DFT results

| Compound | Symmetry | System | experiment | Functional | Remark | Result |
|---|---|---|---|---|---|---|
| Sc$_3$BiSbTe | C2, No. 5 | - | - | WC | doubtful: it includes the strain energy of another functional's geometry | mixing enthalpy with respect to C2/c Sc$_3$Sb$_2$Te and C2/c Sc$_3$Bi$_2$Te 0.185 meV/atom |
| InGaF6 | P-31c | neutral In vacancy, 48-atom cell | - | HSE06 hybrid DFT | - | calculated E$_{LUMO}$ − E$_{HOMO}$ 3.357 eV; M$_{tot}$ per cell 3 μB; maximum local spin moment 0.488 μB |
| WMo$_2$AlN$_4$(11$\bar{2}$0) surface | P3m1, No. 156 | 4.4 Å thick film | - | r²SCAN+SOC | doubtful: a missing or small moment may come from starting with too little spin, or none | electronic density of states near the Fermi level (within about 0.2 eV) 0.245 states/eV per atom |
| Hf$_4$GaGeC$_2$ | P$\bar{6}$m2, No. 187 | Si-on-C substitution (Si$_\text{C}$), 1 out of 8 | - | r2SCAN meta-GGA | - | electronic density of states near the Fermi level (within about 0.4 eV) 0.325 states/eV per atom |
| BaPd$_2$Al | Pmmn, No. 59 | - | - | r2SCAN meta-GGA | - | electronic density of states near the Fermi level (within about 0.2 eV) 0.346 states/eV per atom |
| NaLiPdZnO$_4$ | P2/m, No. 10 | - | - | MACE-MPA-0 (machine-learned potential) | - | G$_{VRH}$ 38.18 GPa; VRH Young's modulus 99.80 GPa; maximum zone-centre phonon frequency ω$_{max}$ of the modelled cell 476.5 cm-1; polycrystalline Poisson's ratio ν (Hill average) 0.307; longitudinal wave velocity of the polycrystalline aggregate 5.183 km s⁻¹; polycrystalline transverse sound velocity 2.736 km s⁻¹ |
| Nb$_4$GaC$_2$P | P$\bar{6}$m2, No. 187 | - | - | GGA-PBEsol | - | elastic modulus C$_{33}$ 306.7 GPa; elastic modulus C$_{44}$ 171.1 GPa; polycrystalline Poisson's ratio ν (Hill average) 0.252; longitudinal wave velocity of the polycrystalline aggregate 7.063 km s⁻¹; polycrystalline transverse sound velocity 4.067 km s⁻¹; Debye temperature derived from elastic moduli 560.8 K |
| SnGeSi2O8 | Pm | N substituting for O (site 2 of 8), 12.5% N | - | WC | - | M$_{tot}$ per cell 1 μB; maximum local spin moment 0.570 μB |
| YZnFeO$_6$ | P312, No. 149 | - | - | WC | doubtful | electronic density of states near the Fermi level (within about 0.4 eV) 0.695 states/eV per atom; spin polarization P close to the Fermi level 31.05 % |
| Ti6Ga2C | Fm-3m | - | - | r2SCAN meta-GGA | doubtful: it includes the strain energy of another functional's geometry | formation energy -0.5 eV/atom |
| GeO2 | C2/m | - | GeO2 (rutile, P42/mnm): band gap 4.68 eV | GGA-PBEsol | - | calculated band gap E$_g$ 2.1 eV |
| Ba$_4$BiSe$_2$ | I4$_1$/amd, No. 141 | Y-on-Ba substitution (Y$_\text{Ba}$), 1 out of 16 | - | TM | - | electronic density of states near the Fermi level (within about 0.4 eV) 0.697 states/eV per atom |
| Co2Ni3Si10 | Immm | - | - | vdW-DF-cx | - | electronic density of states near the Fermi level (within about 0.4 eV) 0.174 states/eV per atom |
| AuBiOS | Cmme, No. 67 | Si-on-Bi substitution (Si$_\text{Bi}$), 1 out of 8 | - | HSE06 hybrid DFT | - | electronic density of states near the Fermi level (within about 0.4 eV) 0.089 states/eV per atom |
| Pd$_3$Au$_{12}$In | P4/mmm, No. 123 | neutral Au self-interstitial (Au$_\text{i}$), 32 atoms/cell | - | r2SCAN meta-GGA | - | electronic density of states near the Fermi level (within about 0.4 eV) 0.284 states/eV per atom |
| CdHg3SeTe3 | Amm2 | - | - | r2SCAN meta-GGA | - | cell length a 4.575 Å; b lattice parameter 9.151 Å; length of lattice vector c 12.94 Å |
| Ag$_2$PbMnCl$_6$ | R$\bar{3}$, No. 148 | neutral vacant Cl site (Va$_\text{Cl}$), 30 atoms/cell | - | GAM | doubtful | calculated largest energy gap near the Fermi level 1.306 eV |
| SrAg2GaSi | I4mm | (100) surface, 6.7 Å film | - | HSE06 hybrid DFT | - | calculated band gap E$_g$ 0.0 eV |
| Ag$_3$SbO$_4$ | P4$_1$22, No. 91 | - | - | GGA-PBEsol | - | atomic volume 14 Å^3/atom |
| BaPdAg$_2$Ga$_4$ | R$\bar{3}$m, No. 166 | - | - | PBEsol+DMFT | - | largest persistent d-electron local moment in the paramagnet 0.000 μB; largest instantaneous d-electron local moment 0.714 μB; ratio of the quasiparticle effective mass to the band mass 1.002 |
| NaLiRaSnSe$_4$ | I$\bar{4}$, No. 82 | - | - | HSE06 hybrid DFT | - | formation energy -1.3 eV/atom |
| Ti$_5$Te$_8$ | C2/m, No. 12 | neutral Ti self-interstitial (Ti$_\text{i}$), 26 atoms/cell | - | mBEEF | - | electronic density of states near the Fermi level (within about 0.4 eV) 0.866 states/eV per atom |
| CsRbHgTe | F$\bar{4}$3m, No. 216 | neutral vacant Hg site (Va$_\text{Hg}$), 32-atom supercell, referenced to the pure elements | - | MACE-MPA-0 (machine-learned potential) | - | defect formation energy 0.0 eV |
| ScAl$_5$N$_6$ | P3m1, No. 156 | Ge-on-Al substitution (Ge$_\text{Al}$) (site 1 of 5), 1 out of 20 | - | Hartree-Fock | doubtful | calculated largest energy gap near the Fermi level 6.870 eV |